Calculated properties

SrLa5Al8Th2O24 (112) in P-4m2 was studied in DFT (r2SCAN), where its surface energy equals 1.56 J/m². NiAs-type IrSb (11-20) was studied in DFT (r2SCAN), where its surface energy equals 1.16 J/m². Within DFT (r2SCAN), ThCr2Si2-type SmNi2As2 (102) (non-spin-polarized) is found to have a surface energy of 0.91 J/m². Within DFT (r2SCAN), V9Mn8Fe2 (11-20) in R3 is found to have a surface energy of 2.47 J/m².